DFT results

Compound & Space group & Case & Functional & Result \\
\hline
CdBrCl & Pnma, #62 & Hᵢ defect & the study of a defect (r2SCAN+rVV10, against HSE06's band edges) & defect's formation energy in mid-gap, under the growth that favours it 1.28 eV \\
LaCuS2 & P21/c & interstitial H & the study of a defect (r2SCAN, against HSE06's band edges) & defect's formation energy in mid-gap, under the growth that favours it 1.66 eV \\
Tl₂U₂O₇ & Imma, #74 & N_O defect & the study of a defect (r2SCAN, against HSE06's band edges) & defect's formation energy in mid-gap, under the growth that favours it 3.80 eV \\
K₄InCl₅ & I4/m, #87 & Hᵢ defect & the study of a defect (r2SCAN+rVV10, against HSE06's band edges) & defect's formation energy in mid-gap, under the growth that favours it 1.68 eV \\
Cs₃GaSe₃ & P2₁/c, #14 & As_Se defect & the study of a defect (r2SCAN+rVV10, against HSE06's band edges) & defect's formation energy in mid-gap, under the growth that favours it 0.63 eV \\
BeAl₂Se₄ & I4̄, #82 & Mg_Al defect & the study of a defect (r2SCAN+rVV10, against HSE06's band edges, with one trapped carrier's self-interaction removed) & defect's formation energy in mid-gap, under the growth that favours it 0.32 eV \\
TlCdCl₃ & Pnma, #62 & Na_Cd defect & the study of a defect (r2SCAN+rVV10, against HSE06's band edges, with one trapped carrier's self-interaction removed) & defect's formation energy in mid-gap, under the growth that favours it -0.48 eV; peak energy of the emission 2.40 eV; defect's classical barrier to capture 1.46 eV \\
WSeBr & F4̄3m, #216 & Hᵢ defect & the study of a defect (r2SCAN+rVV10, against HSE06's band edges) & defect's formation energy in mid-gap, under the growth that favours it 2.11 eV; formation energy of interstitial H⁺ at the valence-band top 1.48 eV \\
perovskite CdSnO₃ & - & Hᵢ defect & the study of a defect (r2SCAN, against HSE06's band edges) & defect's formation energy in mid-gap, under the growth that favours it -0.60 eV \\
MgAl₂Se₄ & I4̄, #82 & Be_Al defect & the study of a defect (r2SCAN+rVV10, against HSE06's band edges) & defect's formation energy in mid-gap, under the growth that favours it 0.40 eV \\
Ca₂BiI & I4₁/amd, #141 & Hᵢ defect & the study of a defect (r2SCAN+rVV10, against HSE06's band edges) & defect's formation energy in mid-gap, under the growth that favours it 1.39 eV; formation energy of interstitial H⁺ at the valence-band top 0.75 eV \\
LaCuSe₂ & P2₁/c, #14 & Hᵢ defect & the study of a defect (r2SCAN, against HSE06's band edges) & defect's formation energy in mid-gap, under the growth that favours it 1.54 eV; formation energy of interstitial H⁺ at the valence-band top, from H2 gas 0.97 eV \\
LaYS₃ & Pnma, #62 & P_S defect & the study of a defect (r2SCAN+rVV10, against HSE06's band edges) & defect's formation energy in mid-gap, under the growth that favours it 1.23 eV \\
Pb3Ta2Nb2O13 & Pmma & K on Pb's site & the study of a defect (r2SCAN, against HSE06's band edges) & defect's formation energy in mid-gap, under the growth that favours it 0.16 eV; peak of the defect's emission 1.16 eV; defect's classical barrier to capture 0.30 eV \\
Zn₃S₂Cl₂ & Pmmm, #47 & Li_Zn defect & the study of a defect (r2SCAN, against HSE06's band edges, with one trapped carrier's self-interaction removed) & defect's formation energy in mid-gap, under the growth that favours it 0.29 eV \\
Mg₃PN & Pnma, #62 & C_N defect & the study of a defect (r2SCAN+rVV10, against HSE06's band edges) & defect's formation energy in mid-gap, under the growth that favours it 0.96 eV; peak energy of the emission 1.16 eV; defect's classical barrier to capture 0.67 eV \\
TlSn₂I₅ & I4/mcm, #140 & In_Sn defect & the study of a defect (r2SCAN+rVV10, against HSE06's band edges) & defect's formation energy in mid-gap, under the growth that favours it 0.40 eV; peak energy of the emission 0.52 eV \\
Ba2SiSe4 & Pnma & K on Ba's site & the study of a defect (r2SCAN+rVV10, against HSE06's band edges, with one trapped carrier's self-interaction removed) & defect's formation energy in mid-gap, under the growth that favours it -0.56 eV \\
TlTaS₃ & Pnma, #62 & P_S defect & the study of a defect (r2SCAN, against HSE06's band edges) & defect's formation energy in mid-gap, under the growth that favours it 1.47 eV \\
BeZr₆I₁₂ & R3̄, #148 & Hᵢ defect & the study of a defect (r2SCAN+rVV10, against HSE06's band edges) & defect's formation energy in mid-gap, under the growth that favours it 0.44 eV \\
CsNaS₂ & P6₃/mmc, #194 & Hᵢ defect & the study of a defect (r2SCAN+rVV10, against HSE06's band edges) & defect's formation energy in mid-gap, under the growth that favours it 1.03 eV \\
monoclinic As₂Se₃ & - & Hᵢ defect & the study of a defect (r2SCAN+rVV10, against HSE06's band edges) & defect's formation energy in mid-gap, under the growth that favours it 1.49 eV \\
ThSnTe₃ & Pnma, #62 & In_Sn defect & the study of a defect (r2SCAN+rVV10, against HSE06's band edges) & defect's formation energy in mid-gap, under the growth that favours it 0.38 eV; peak energy of the emission 0.83 eV; defect's classical barrier to capture 0.71 eV \\
NaGe2N3 & Cm & interstitial H & the study of a defect (r2SCAN, against HSE06's band edges) & defect's formation energy in mid-gap, under the growth that favours it 0.47 eV \\
Tl₂Cd₃Br₈ & R3̄m, #166 & In_Cd defect & the study of a defect (r2SCAN+rVV10, against HSE06's band edges) & defect's formation energy in mid-gap, under the growth that favours it 0.23 eV \\
BiBO₃ & P2₁/c, #14 & Be_B defect & the study of a defect (r2SCAN, against HSE06's band edges, with one trapped carrier's self-interaction removed) & defect's formation energy in mid-gap, under the growth that favours it 0.19 eV \\
BAs & R3m, #160 & Hᵢ defect & the study of a defect (r2SCAN, against HSE06's band edges) & defect's formation energy in mid-gap, under the growth that favours it 2.65 eV \\
SrAl₂Se₄ & Cccm, #66 & Be_Al defect & the study of a defect (r2SCAN+rVV10, against HSE06's band edges, with one trapped carrier's self-interaction removed) & defect's formation energy in mid-gap, under the growth that favours it 0.07 eV \\
BaLaI5 & P21/m & Te on I's site & the study of a defect (r2SCAN+rVV10, against HSE06's band edges) & defect's formation energy in mid-gap, under the growth that favours it 0.65 eV \\
Ga₄AlAs₅ & Cmc2₁, #36 & Zn_Ga defect & the study of a defect (r2SCAN+rVV10, against HSE06's band edges) & defect's formation energy in mid-gap, under the growth that favours it -0.33 eV \\
AgMgVO₄ & Pnma, #62 & Li_Mg defect & the study of a defect (r2SCAN, against HSE06's band edges, with one trapped carrier's self-interaction removed) & defect's formation energy in mid-gap, under the growth that favours it -0.08 eV; peak energy of the acceptor's emission 2.34 eV; defect's classical barrier to capture 1.92 eV \\
UO₂Cl₂ & Pnma, #62 & F_O defect & the study of a defect (r2SCAN, against HSE06's band edges) & defect's formation energy in mid-gap, under the growth that favours it -0.05 eV \\